Computed values

Crystal & Case & Functional & Remark & Transition-state energy relative to the separated reactants [eV] \\
\hline
Mo (110), bare & reaction MoCl5 → MoCl4* + Cl* at a full inhibitor layer of pivalic acid (bound by tBuCOOH → C5H9O* + O* + ½ H2; 2.6 per nm²), 1.54 nm² periodic slab model & optB88-vdW//r²SCAN+rVV10 & not checked against measurements; the inhibitors move aside, over an unknown barrier; the top may be a constrained point on the way into the layer & -0.82 \\